DFT results

Crystal & Space group & System & Functional & Remark & Result & measured \\
\hline
orthorhombic Cu2Hg2O5 & Pna21 & - & r2SCAN+rVV10 & - & enthalpy of formation -0.5 eV/atom & - \\
monoclinic Al2MoO5 & C2/c & - & DFT-r2SCAN & - & D_calc 5.05 g/cc; signed distance to the hull of all other phases (positive above) 41 meV atom⁻¹; energy of cohesion 6.19 eV/atom; D(EF) 0.07 per eV per atom & - \\
triclinic IrO3F & P-1 & - & r2SCAN+rVV10 & - & enthalpy of formation -0.9 eV/atom & - \\
tetragonal Fe2GaO4 & P4122 & - & DFT-HSE06 & - & theoretical energy gap 1.8 eV & - \\
NaCaNdF6 & P3 & (2-1-11) surface & DFT-r2SCAN & - & surface energy σ 0.8 J/m^2 & - \\
hexagonal vanadium mononitride (VN) & P63/mmc & (10-12) surface plane & DFT-r2SCAN & - & work function Φ 3.9 eV & VN (Fm-3m): work function 3.56 eV \\
SrCu4O3 & Pmmm & - & DFT-r2SCAN & - & D_calc 6.35 g/cc; signed distance to the hull of all other phases (positive above) 62 meV atom⁻¹; energy of cohesion 4.34 eV/atom; D(EF) 0.17 per eV per atom & - \\
Rb2FeAl3 & P4/nmm & - & DFT-r2SCAN & - & average volume per atom 35 Å³/atom & - \\
HfZrSnO5 & P21/c & - & r2SCAN+rVV10 & - & D_calc 7.50 g/cc; signed distance to the hull of all other phases (positive above) 20 meV atom⁻¹; energy of cohesion 7.02 eV/atom & - \\
tetragonal KAlTe2 & I-42d & - & DFT-r2SCAN & - & D_calc 3.67 g/cc; energy of cohesion 3.18 eV/atom & - \\
cubic NdZn11 & Pm-3m & - & DFT-r2SCAN & - & D_calc 7.52 g/cc; signed distance to the hull of all other phases (positive above) 21 meV atom⁻¹; D(EF) 0.23 per eV per atom & - \\
Mn4Si3 & R-3 & no spin & DFT-r2SCAN & - & average volume per atom 11 Å³/atom & - \\
orthorhombic HfZr2N4 & Pnma & - & DFT-r2SCAN & - & D_calc 8.00 g/cc; signed distance to the hull of all other phases (positive above) 4 meV atom⁻¹; energy of cohesion 7.10 eV/atom & - \\
hexagonal Sc3TiMnP5 & P63mc & - & r2SCAN+rVV10 & the magnetic order is undecided & magnetic moment per atom 0.4 μB per atom & - \\
triclinic NiB8 & P-1 & - & DFT-r2SCAN & - & D_calc 3.62 g/cc; energy of cohesion 5.99 eV/atom; D(EF) 0.116 per eV per atom & - \\
orthorhombic magnesium fluoride (MgF2) & Cmcm & - & DFT-HSE06 & - & theoretical direct gap Eg^dir 8.27 eV & MgF2 (P42/mnm): band gap 12.0 eV \\
monoclinic TlFeTe2 & P21/c & - & DFT-HSE06 & - & theoretical direct gap Eg^dir 1.23 eV; theoretical band gap with SOC 1.18 eV & TlFeTe2 (phase not stated): band gap 0.42 eV (electrical conductivity vs temperature) \\
cubic Cs2CdGe4 & F-43m & - & r2SCANh & - & average volume per atom 32 Å³/atom & - \\
monoclinic Y2PtO5 & C2/m & - & DFT-r2SCAN & - & average volume per atom 13 Å³/atom & - \\
orthorhombic MgFeMoO4 & Imma & - & r2SCAN+U & - & D_calc 5.09 g/cc; signed distance to the hull of all other phases (positive above) -1 meV atom⁻¹ & - \\
Ge3N4 & Imma & (121) surface & DFT-r2SCAN & - & surface energy σ 1.8 J/m^2 & - \\
CsCl-type TiCo & - & spin-unpolarized & DFT-r2SCAN & - & average volume per atom 13 Å³/atom & - \\
triclinic BPTeSe3 & P1 & - & r2SCAN+rVV10 & - & theoretical direct gap Eg^dir 0.83 eV & - \\
rhombohedral Y3Ni2Al3O12 (10-11) surface & R-3 & - & DFT-r2SCAN & may be polar & surface energy σ 1.6 J/m^2 & - \\